BEEF-vdW predicts that the (110) surface of Zr3Pd5 (P4/mmm) (12.2 Å film) (remark: doubtful: it includes the strain energy of another functional's geometry) has an E$_{surf}$ of 1.48 J/m2.
r2SCAN gives the (100) face of GaSb (gallium(III) antimonide) (No. 119) (10.9 Å film) an E$_{surf}$ of 0.32 J/m2.
PET-MAD-S 1.6 (machine-learned potential) gives the (100) face of intermetallic NbW$_{2}$ (No. 65) (9.5 Å film) an E$_{surf}$ of 3.61 J/m2.
r2SCAN+D3(BJ) gives the (110) face of intermetallic YAg$_{8}$ (No. 139) (18.6 Å film) (remark: doubtful: it includes the strain energy of another functional's geometry) an E$_{surf}$ of 1.27 J/m2.
PBEsol gives the (100) face of BCaNRu (No. 129) (3.6 Å film) an E$_{surf}$ of 1.81 J/m2.
r2SCAN predicts that the (100) face of intermetallic Mg$_{2}$Ga$_{2}$Al$_{3}$ (No. 12) (9.5 Å film) has an E$_{surf}$ of 0.74 J/m2.
r2SCAN gives the (010) face of niobium cobalt boride (NbCo$_{2}$B$_{2}$) (No. 36) (4.7 Å film) an E$_{surf}$ of 3.28 J/m2.
MS1 gives the (110) face of intermetallic MoCo$_{2}$Al (No. 123) (7.6 Å film) (remark: doubtful: it includes the strain energy of another functional's geometry) an E$_{surf}$ of 2.99 J/m2.
MS-B86bl gives the (110) surface of ScNbO4 (C2/m) (11.1 Å film) (remark: doubtful: it includes the strain energy of another functional's geometry) an E$_{surf}$ of 0.52 J/m2.
PBEsol gives the (001) face of cobalt platinum silicide (CoPtSi$_{2}$) (No. 4) (9.4 Å film) an E$_{surf}$ of 1.42 J/m2.
SOGGA gives the (001) face of α-gallium(II) bromide (15.0 Å film) (remark: doubtful: it includes the strain energy of another functional's geometry) an E$_{surf}$ of 0.03 J/m2.
SCAN+rVV10 predicts that the (10$\bar{1}$0) face of At$_{3}$CsK$_{2}$ (No. 164) (18.1 Å film) (remark: doubtful: it includes the strain energy of another functional's geometry) has an E$_{surf}$ of 0.29 J/m2.
r2SCAN+rVV10 gives the (11$\bar{2}$0) face of intermetallic CoCu (No. 166) (6.2 Å film) an E$_{surf}$ of 2.50 J/m2.
PBEsol gives the (11-20) surface of BaCuSb (P63/mmc) (4.5 Å film) an E$_{surf}$ of 0.69 J/m2.
LDA gives the (100) face of silver germanide (Ag$_{8}$Ge) (No. 139) (4.3 Å film) (remark: doubtful: it includes the strain energy of another functional's geometry) an E$_{surf}$ of 1.34 J/m2.
BEEF-vdW gives the (001) face of intermetallic Ti$_{2}$Sn (No. 63) (4.4 Å film) (remark: doubtful: it includes the strain energy of another functional's geometry) an E$_{surf}$ of 1.56 J/m2.
PET-OMat-S (machine-learned potential) gives the (100) surface of Co2Al (Cmmm) (8.0 Å film) an E$_{surf}$ of 2.07 J/m2.
r2SCAN predicts that the (11$\bar{2}$0) face of C$_{2}$GeHf$_{4}$Si (No. 187) (6.5 Å film) (remark: doubtful: the cell's symmetry or starting geometry may have kept it from a lower structure) has an E$_{surf}$ of 2.24 J/m2.
WC predicts that the (10-10) surface of ReB2-type RuB2 (P63/mmc) (5.0 Å film) (remark: doubtful: it includes the strain energy of another functional's geometry) has an E$_{surf}$ of 2.73 J/m2.
PET-MAD-S 1.6 (machine-learned potential) gives the (110) face of intermetallic ZrAu$_{2}$ (No. 139) (5.0 Å film) an E$_{surf}$ of 1.28 J/m2.
PBEsol gives the (101) face of CSb$_{2}$Ti$_{6}$ (No. 225) (9.6 Å film) an E$_{surf}$ of 1.53 J/m2.
SG4 gives the (10$\bar{1}$0) face of yttrium gallium antimonide (Y$_{6}$GaSb$_{2}$) (No. 189) (21.2 Å film) (remark: doubtful: it includes the strain energy of another functional's geometry) an E$_{surf}$ of 0.97 J/m2.
r2SCAN gives the (111) surface of TaH2 (Fm-3m) (5.2 Å film) an E$_{surf}$ of 1.18 J/m2.
LDA gives the (100) face of strontium calcium silicide (SrCaSi$_{4}$) (No. 119) (8.6 Å film) (remark: doubtful: it includes the strain energy of another functional's geometry) an E$_{surf}$ of 0.98 J/m2.
LDA gives the (10$\bar{1}$1) face of strontium ruthenium oxide (SrRu$_{2}$O$_{6}$) (No. 162) (13.5 Å film) (remark: doubtful: it includes the strain energy of another functional's geometry) an E$_{surf}$ of 1.02 J/m2.
r2SCAN predicts that the (110) face of Pb$_{4}$Se$_{3}$Te (No. 123) (6.2 Å film) has an E$_{surf}$ of 0.15 J/m2.
HSE06 gives the (010) face of intermetallic Fe$_{6}$PdNi$_{5}$ (No. 65) (15.9 Å film) (remark: doubtful: it includes the strain energy of another functional's geometry) an E$_{surf}$ of 1.99 J/m2.
r2SCAN gives the (001) face of scandium indium nitride (Sc$_{2}$InN) (No. 63) (11.2 Å film) an E$_{surf}$ of 1.08 J/m2.
HSE12 predicts that the (11-20) surface of KCd2Zn2As3 (R-3m) (4.2 Å film) (remark: doubtful: it includes the strain energy of another functional's geometry) has an E$_{surf}$ of 0.40 J/m2.
WC gives the (10$\bar{1}$0) face of intermetallic Ti$_{3}$Co$_{2}$Al$_{3}$ (No. 189) (5.8 Å film) (remark: doubtful: it includes the strain energy of another functional's geometry) an E$_{surf}$ of 2.64 J/m2.
PBEsol gives the (100) face of intermetallic Mg$_{4}$AgCu (No. 97) (13.0 Å film) an E$_{surf}$ of 1.07 J/m2.
PBEsol predicts that the (110) surface of Hf2NbCN2 (I4mm) (11.2 Å film) has an E$_{surf}$ of 1.67 J/m2.